* substitutional N on one Si site 2.5 Å below the Si-terminated (112) surface of tetragonal WSi$_2$, nitrogen relaxes away from the ideal site: rev-vdW-DF2 (remark: this method missed its lab check on pure metals; metastable, as a structure with a displaced host atom lies lower) ΔE$_{sub}$ (N from NH$_3$(g) − 3/2 H$_2$(g), Si to Si(s)) 2.78 eV, impurity segregation energy, E(this site) − E(same site type 4.4 Å deep) -1.14 eV